amorphous SiO2 with 4.1 OH per nm², etch step (*O)SiF3 + H2O(g) → *OH + SiF3(OH)(g) (H2O breaking the last Si-O back bond; once the site has reacted with 2 HF), at a site where one Si atom starts bonded to F at 1.57, F at 1.57, F at 1.57, O at 1.59 Å, 1.45 nm² cell; r²SCAN+rVV10 (remark: one patch of a glass that a learned potential made; one site of one small amorphous model; the surface is metastable, as it has a lower form); d_O-H (new bond, product): 0.96 angstrom